{"formula": "orthorhombic ScRhSn", "sg": "Pnma", "xc": "PBE", "atomic volume [A^3/atom]": 19.7}
{"formula": "BaI4", "sg": "Cm", "xc": "DD-RSH-CAM with spin-orbit coupling", "calculated DD-RSH-CAM Eg(min. direct) − Eg(fundamental) [eV]": 0.03}